Q: What does r²SCAN give for CdMg6O8Zn (space group P2/m) (+1.5% biaxial strain parallel to (010))?
A: The strain-induced change in total energy is 4.656 meV/atom and the average in-plane stress (tensile positive) is 5.231 GPa.

Q: What does r2SCAN+rVV10 give for AlAsGaN (space group Cm) (ordering with Cm symmetry, 56% of pairs unlike)?
A: The electronic DOS in a window of about ±0.4 eV centered on the Fermi energy is 0.107 states/eV per atom.